gas-phase ion-pair formation e⁻ + Te(tBu)Cl → Te(tBu)⁺ + Cl⁻ + e⁻ by PBE0-D3(BJ)//ωB97X-D3(BJ) (remark: not checked against measurements) → thermochemical threshold at 0 K 7.13 eV
gas-phase dissociative ionization e⁻ + Ni(MeCp)H → NiH + MeCp⁺ + 2 e⁻ by CCSD(T)//ωB97X-D3(BJ) (remark: not checked against measurements; a ground state's spin is unsure) → thermochemical threshold at 0 K 11.20 eV
gas-phase reaction e + Co(CO)₂(NO)(OH₂) → H₂O⁺ + Co(CO)₂(NO) + 2e by CCSD(T)//ωB97X-D3(BJ) (remark: not checked against measurements; some of this molecule's thresholds have a large triples correction) → thermochemical threshold at 0 K 13.16 eV
gas-phase ion-pair formation e⁻ + NbF5(SMe2) → NbF4(SMe2)⁺ + F⁻ + e⁻ by ωB97M-V//ωB97X-D3(BJ) (remark: not checked against measurements) → thermochemical threshold at 0 K 9.13 eV
gas-phase dissociative ionization e⁻ + CoCl2(NCMe) → CoCl2⁺ + MeCN + 2 e⁻, NCMe: acetonitrile by CCSD(T)//ωB97X-D3(BJ) (remark: not checked against measurements) → thermochemical threshold at 0 K 11.54 eV
AsCl(NiPr₂) + Cl⁺ + 2e⁻ channel in the electron ionization of gas-phase AsCl₂(NiPr₂) by B2GP-PLYP-D3(BJ)//ωB97X-D3(BJ) (remark: not checked against measurements) → thermochemical threshold at 0 K 16.18 eV
gas-phase dissociative ionization e⁻ + Mg(OH)(hfac) → Mg(hfac)⁺ + OH + 2 e⁻, hfac: hexafluoroacetylacetonato by B2GP-PLYP-D3(BJ)//ωB97X-D3(BJ) (remark: not checked against measurements) → thermochemical threshold at 0 K 11.58 eV
gas-phase electron-impact dissociative ionization of YCl₃(THF) to YCl₂(THF)⁺ + Cl, with 2 electrons outgoing, thf: tetrahydrofuran by ωB97M-V//ωB97X-D3(BJ) (remark: not checked against measurements) → thermochemical threshold at 0 K 10.93 eV
gas-phase dissociative ionization e⁻ + Ge(NMe2)3 → Ge(NMe2)2 + NMe2⁺ (rearranged) + 2 e⁻ by r²SCAN-D4//ωB97X-D3(BJ) (remark: not checked against measurements) → thermochemical threshold at 0 K 7.03 eV
gas-phase dissociative ionization e⁻ + Mn(iPr-amd)2 → Mn(iPr-amd) + iPr-amd⁺ (rearranged) + 2 e⁻, iPr-amd: N,N'-diisopropylacetamidinato by B2GP-PLYP-D3(BJ)//ωB97X-D3(BJ) (remark: not checked against measurements) → thermochemical threshold at 0 K 9.64 eV
gas-phase dissociative ionization e⁻ + Ti(OMe)4(AsH3) → Ti(OMe)3(AsH3)⁺ + OCH3 + 2 e⁻ by B2GP-PLYP-D3(BJ)//ωB97X-D3(BJ) (remark: not checked against measurements) → thermochemical threshold at 0 K 9.14 eV
the gas-phase dissociative ionization e⁻ + S(OH)(OtBu) → S(OtBu)⁺ (as loosely held pieces) + OH + 2 e⁻ by B2GP-PLYP-D3(BJ)//ωB97X-D3(BJ) (remark: not checked against measurements) → thermochemical threshold at 0 K 10.77 eV
gas-phase dissociative ionization e⁻ + SbCl3(SMe2) → SbCl3 + Me2S⁺ + 2 e⁻ by B2GP-PLYP-D3(BJ)//ωB97X-D3(BJ) (remark: not checked against measurements) → thermochemical threshold at 0 K 8.97 eV
gas-phase dissociative electron attachment e⁻ + AsH(NEt2)2 → As(NEt2)2 + H⁻ by ωB97M-V//ωB97X-D3(BJ) (remark: not checked against measurements) → thermochemical threshold at 0 K 2.06 eV
the gas-phase dissociative electron attachment e⁻ + LaEt2(NH2) → LaEt2 + NH2⁻ by r²SCAN-D4//ωB97X-D3(BJ) (remark: not checked against measurements) → thermochemical threshold at 0 K 3.33 eV
gas-phase dissociative ionization e⁻ + SiEt(NMe2)2 → SiEt(NMe2) + NMe2⁺ (rearranged) + 2 e⁻ by B2GP-PLYP-D3(BJ)//ωB97X-D3(BJ) (remark: not checked against measurements) → thermochemical threshold at 0 K 8.02 eV
the gas-phase dissociative electron attachment e⁻ + ScH(NEtMe)2 → ScH(NEtMe) + NEtMe⁻ by ωB97M-V//ωB97X-D3(BJ) (remark: not checked against measurements) → thermochemical threshold at 0 K 3.19 eV
the gas-phase dissociative electron attachment e⁻ + YCl2(OtBu) → YCl2 + OtBu⁻ by B2GP-PLYP-D3(BJ)//ωB97X-D3(BJ) (remark: not checked against measurements) → thermochemical threshold at 0 K 3.38 eV
gas-phase dissociative ionization e⁻ + Nb(iPr)F4 → Nb(iPr)F3⁺ + F + 2 e⁻ by ωB97M-V//ωB97X-D3(BJ) (remark: not checked against measurements) → thermochemical threshold at 0 K 12.48 eV
gas-phase dissociative electron attachment e⁻ + SbMe2(OSiMe3) → SbMe2 + OSiMe3⁻ by r²SCAN-D4//ωB97X-D3(BJ) (remark: not checked against measurements) → thermochemical threshold at 0 K 0.75 eV
gas-phase dipolar dissociation e⁻ + Cr(C₂H₄)(CO)₄ → Cr(CO)₄⁻ + C₂H₄⁺ + e⁻ by ωB97M-V//ωB97X-D3(BJ) (remark: not checked against measurements) → thermochemical threshold at 0 K 10.05 eV
the gas-phase dissociative electron attachment e⁻ + PdF(acac) → Pd(acac)⁻ + F, acac: acetylacetonato by PBE0-D3(BJ)//ωB97X-D3(BJ) (remark: not checked against measurements) → thermochemical threshold at 0 K 2.77 eV
gas-phase ion-pair formation e⁻ + SiF2(OSiMe3) → SiF2⁻ + OSiMe3⁺ (rearranged) + e⁻ by CCSD(T)//ωB97X-D3(BJ) (remark: not checked against measurements) → thermochemical threshold at 0 K 9.52 eV
the gas-phase dissociative ionization e⁻ + CrO2H(NMe2) → CrO2(NMe2)⁺ + H + 2 e⁻ by PBE0-D3(BJ)//ωB97X-D3(BJ) (remark: not checked against measurements; the double hybrid and the other functionals disagree) → thermochemical threshold at 0 K 10.93 eV
gas-phase dissociative ionization e⁻ + MgCp(tBu) → MgCp + tBu⁺ + 2 e⁻ by PBE0-D3(BJ)//ωB97X-D3(BJ) (remark: not checked against measurements) → thermochemical threshold at 0 K 8.63 eV
gas-phase dissociative electron attachment e⁻ + Co(CO)2(NO)(thf) → Co(CO)2(thf) + NO⁻, thf: tetrahydrofuran by PBE0-D3(BJ)//ωB97X-D3(BJ) (remark: not checked against measurements) → thermochemical threshold at 0 K 1.69 eV
gas-phase dissociative electron attachment e⁻ + PdCpH → PdCp⁻ (rearranged) + H by ωB97M-V//ωB97X-D3(BJ) (remark: not checked against measurements) → thermochemical threshold at 0 K 1.12 eV
gas-phase DEA reaction MoCl₅(NiPr₂) + e⁻ → MoCl₄(NiPr₂)⁻ + Cl by ωB97M-V//ωB97X-D3(BJ) (remark: not checked against measurements; far from the other functionals; spin-contaminated) → thermochemical threshold at 0 K -2.59 eV
gas-phase DEA reaction NbF₂Cl₃ + e⁻ → NbF₂Cl₂⁻ + Cl by CCSD(T)//ωB97X-D3(BJ) (remark: not checked against measurements; some of this molecule's thresholds have a large triples correction; a ground state's spin is unsure) → thermochemical threshold at 0 K 1.31 eV
gas-phase ion-pair formation e⁻ + Co(MeCp)(C4H6) → Co(C4H6)⁺ + MeCp⁻ + e⁻, ligand: butadiene by PBE0-D3(BJ)//ωB97X-D3(BJ) (remark: not checked against measurements) → thermochemical threshold at 0 K 8.48 eV
gas-phase dissociative electron attachment e⁻ + PhCF3 → Ph + CF3⁻, parent molecule: trifluoromethylbenzene by CCSD(T)//ωB97X-D3(BJ) (remark: not checked against measurements) → thermochemical threshold at 0 K 2.99 eV
the gas-phase dissociative ionization e⁻ + Cu(nacnac)(PF3) → Cu(nacnac)⁺ + PF3 + 2 e⁻, nacnac: N,N'-dimethyl-2,4-pentanediiminato by B2GP-PLYP-D3(BJ)//ωB97X-D3(BJ) (remark: not checked against measurements; spin-contaminated) → thermochemical threshold at 0 K 8.31 eV